Computed values

crystal; case; method; remark; common logarithm of the rate in s⁻¹ per empty site for crossing the barrier from the gas at 1 Torr and 25 °C; common logarithm of the rate in s⁻¹ per empty site for crossing the barrier from the gas at 1 Torr and 250 °C; common logarithm of the rate in s⁻¹ per empty site for crossing the barrier from the gas at 1 Torr and 600 °C; log10 of the forward rate constant (s⁻¹) at 25 °C, starting from the adsorbed reactant; log10 of the forward rate constant (s⁻¹) at 250 °C, starting from the adsorbed reactant
Cl-terminated Si(100)-(2×1) (one Cl per dimer atom); "etch step (*O)(*Si)(*SiCl)SiCl + Cl2(g) → (*O)(*Si)SiCl2 + *SiCl2 (Cl2 breaking the Si-Si dimer bond; O inserted in one of its back bonds), lateral cell size: 1.18 nm²"; transition-state theory on HSE06-D3(BJ)//r2SCAN+rVV10; "r2SCAN+rVV10 missed its lab check on barriers; a lower path may exist"; -7.7; -3.4; -0.9; -1.0; 4.5